Within r2SCAN meta-GGA, hexagonal SrZn2 [P6_3/mmc, hexagonal] is found to have a unscreened plasma energy of free electrons of 4.04 eV, a least unscreened plasma energy over polarisations of 3.61 eV, a lowest plasmon of 10.88 eV, a plasmonic quality −ε1/ε2 at 633 nm of 0.17, a sunlight absorbed by an opaque piece of 34 % and a daylight through a 10 nm film of 24 %. monoclinic Sr6Ag3Zn [P2_1/m, monoclinic] was studied in r2SCAN meta-GGA, where its electrons per atom (filled shells, Ag 4d) equals 9.9, its band centre from the Fermi level (filled shells, Ag 4d) equals -5.04 eV, its electrons per atom (filled shells, Zn 3d) equals 10 and its band centre from the Fermi level (filled shells, Zn 3d) equals -7.33 eV.